With rev-vdW-DF2, we obtain for HCO adsorbed on Br-precovered Mo(110) with 5.3 Br atoms per nm² (periodic surface cell of 1.12 square nanometres) (remark: the layer rearranges into a higher form than its reference, and a lower one may exist) a d_min(C–Mo), adsorbate C to surface Mo of 2.17 angstrom, a d_min(O–Mo), adsorbate O to surface Mo of 2.11 angstrom, a C-H bond length of the adsorbed species of 1.10 angstrom and a C-O bond length of the adsorbed species of 1.41 angstrom. With r2SCAN meta-GGA, we obtain for a Zn atom (neighbours O at 1.94, 1.97 and 2.00 Å; nearest metal Zn at 2.95 Å; 1.91 Å from the defect) with the most spin in its sphere at an O vacancy (charge +1; the missing O was bonded to 4 Zn; nearest metals Zn at 1.8 Å, Zn at 1.9 Å, Zn at 2.0 Å, Zn at 3.0 Å and Zn at 3.3 Å) in amorphous In-Ga-Zn oxide (In:Ga:Zn = 1:1:4) (remark: a learned potential made the glass; it may ionize in a larger cell; this form is never the stable one in HSE06) a local s spin magnetization inside the PAW sphere of 0.086 electrons, a l = 1 projected spin population in the atom's PAW augmentation sphere of 0.053 electrons and a d-projected spin population within the atomic PAW sphere of -0.008 electrons. Calculations on HfO2 (Pca2₁) (film orientation (011), biaxial strain +2%, switching mode uniform, path via Pbcm with O through the cation planes) with r2SCAN+rVV10 yield a volume per cation site at the transition state of 32.84 Å^3 and a theoretical band gap (at the transition state) of 4.94 eV. Calculations on a Si dangling bond (backed by two N and one O) with added OH near the interface of Si2N2O on Si(001) (within non-crystalline Si2N2O, 3.5 Å from interface no. 1) with HSE06 hybrid DFT (remark: one site in one model) yield a total spin magnetic moment (q = 0) of 0.00 Bohr magnetons. With PBE0-D3(BJ)//ωB97X-D3(BJ), we obtain for the gas-phase ion-pair formation e⁻ + Rh(allyl)3 → Rh(allyl)2⁺ + allyl⁻ + e⁻ (remark: not checked against measurements) a thermodynamic threshold (T = 0 K) of 7.86 eV. Calculations on the gas-phase dissociation tBuOH → tBu + OH (parent molecule: tert-butanol) with B2GP-PLYP-D3(BJ)//ωB97X-D3(BJ) (remark: not checked against measurements) yield a BDE at 0 K of 3.94 eV. With PBE0-D3(BJ)/SMD//B3LYP-D4, we obtain for the oxidation of the Si–C bond in Si(OSiH3)3-CH3 (a cluster model of a low-k organosilicate dielectric) by aqueous H2SO5 (stepwise oxidation by 1 molar preassociated etchant with 3 added explicit waters) (remark: this method missed its lab check) a Gibbs free energy of the reactant complex relative to the separated reactants at 25 °C of 29.4 kJ/mol, a relative Gibbs free energy of TS1 (Si-O bond forming and 2 H transfers, 25 °C, separated reactants set to zero) of 114.6 kJ/mol, a G(adduct intermediate) − G(separated reactants) at 25 °C of 110.3 kJ/mol, a Gibbs energy of the second transition state relative to the separated reactants (C-O forms, Si-C breaks, O-O breaks and H transfer, 25 °C) of 155.0 kJ/mol and a Gibbs free energy of the product complex relative to the separated reactants at 25 °C of -312.8 kJ/mol. With r2SCAN with a full core hole, we obtain for an O atom (neighbours Ga at 1.87 Å (which has 4 O), Zn at 2.01 Å (4 O), In at 2.09 Å (5 O); 2.37 Å from the defect) at an O vacancy (charge +2; the missing O was bonded to 2 In and 1 Zn; nearest metals Zn at 2.1 Å, In at 2.4 Å, In at 2.4 Å, Zn at 3.0 Å and In at 3.3 Å) in amorphous oxide with a metal composition of In:Ga:Zn = 5:1:6 (remark: such values missed their lab check; a learned potential made the glass; includes a lasting rearrangement of the glass) an O K-edge absorption onset shift relative to the same atom without the defect of -0.47 eV and an O K-edge XAS centroid shift vs. the same atom in the defect-free structure of -0.14 eV. Calculations on interstitial O in amorphous In-Ga oxide (In:Ga = 2:1) (at a site where it rests at charge 0 as a peroxide ion, with O bonded to In at 2.26 Å, In at 2.35 Å, and O bonded to Ga at 1.93 Å, In at 2.21 Å, In at 2.40 Å) with HSE06 (relaxed in HSE06) (remark: a learned potential made the glass; not checked against measurements, and a related check on crystals missed; one site in one model) yield a (0/-1) defect level below the bottom of the conduction band of 1.08 eV and a (0/-1) defect level above the top of the valence band of 1.54 eV. With r2SCAN+rVV10, we obtain for the reaction Hf(NMe2)4 → C8H23HfN4* + H* (by C-H scission; Hf(NMe2)4 = tetrakis(dimethylamido)hafnium) at a full inhibitor layer of methanethiol (bound by MeSH → CH3S* + ½ H2; 6.3 per nm²) on Ru(0001) (clean surface) (1.57 nm² periodic slab model) a length of the reacting C–H bond in the transition-state structure of 1.63 angstrom, a length of the reacting H–Ru bond in the transition-state structure of 1.81 angstrom and a length of the reacting C–Ru bond in the transition-state structure of 2.95 angstrom. With r2SCAN+rVV10, we obtain for the reaction In-O + H2O → In-OH + H-O of one molecule with one In-O bond in In2O3 glass (at one 2.23 Å bond picked as typical, with the attacked In bonded to 6 O, and the leaving O to 4 In at angles of 101°, 103° and 114° to the bond, before the molecule comes) (remark: a learned potential made the glass) a partial charge of the attacked indium from Bader analysis of 1.95 e and a net atomic charge of the leaving O from Bader analysis of -1.26 e. With ωB97M-V//PBE0-D3(BJ), we obtain for the gas-phase reaction AlMe3 + H2S → AlMe2(SH) + CH4 (remark: not checked against measurements) a molar enthalpy of reaction, Δ_rH_m, at 298 K of -119.7 kJ/mol, a G(products) − G(reactants) at 298 K and 1 bar of -116 kJ/mol, a G(products) − G(reactants) at 500 K and 1 bar of -115 kJ/mol and a G(products) − G(reactants) at 700 K and 1 bar of -113 kJ/mol.